Calculated properties

DFT-PBEsol gives In2AlN3 (P3m1) (under biaxial strain of -1% in the (0001) plane) a lowest optical phonon at the zone centre (negative if imaginary) of 67.88 cm⁻¹, a mean lattice thermal conductivity at 300 K of 59.84 W/(m K), a lattice thermal conductivity across the c axis at 300 K of 68.26 W/(m K), a lattice thermal conductivity along the c axis at 300 K of 42.99 W/(m K) and a mean lattice thermal conductivity at 300 K with a single isotope of each element of 60.27 W/(m K).
DFT-PBEsol gives HfTi2NbN4 (Pmm2) a volume of 10 Å³/atom.
LAK predicts that VNbMoP3 (R3) has a density of states within about 0.4 eV of the Fermi level of 0.458 states/eV per atom.
SevenNet-l3i5 (machine-learned potential) predicts that Ti2RhPtIn2 (P-6m2) has an energy of formation of -0.5 eV/atom.
DFT (r2SCAN) predicts that RuPtCoNi5 (P4/mmm) has a density of states within about 0.2 eV of the Fermi level of 1.037 states/eV per atom, a spin polarisation near the Fermi level of -57.66 % and a largest spin moment on one atom of 2.114 μB.
hybrid DFT (HSE06) gives Ta5W (P-3m1) a density of states within about 0.2 eV of the Fermi level of 0.816 states/eV per atom.
PET-OMat-S (machine-learned potential) gives ordered Cd0.5Hg0.5Se0.5Te0.5 (P3m1) (remark: without LO-TO splitting) a top optical phonon of 159 cm-1.
LAK predicts that Sc2Pd3Pt (R-3m) (with the lattice vectors of Sc2Co3Pt) has a density of states within about 0.2 eV of the Fermi level of 0.592 states/eV per atom.
DD-RSH-CAM gives Sr2Ag2AsPO8 (Amm2) ([010] axis strained uniaxially by -1%) a calculated smallest direct gap of 6.191 eV.
PET-OMAD-S (machine-learned potential) predicts that LaZn4Ag2 (I4/mmm) has a lowest optical phonon at the zone centre (negative if imaginary) of 48.15 cm⁻¹.
PET-MAD-S 1.6+D3(BJ) (machine-learned potential) gives Rb2PdClF2Br (Amm2) a volume of 25 Å³/atom.
WC gives Ni2SnSb (P-6m2) a density of states within about 0.4 eV of the Fermi level of 0.479 states/eV per atom.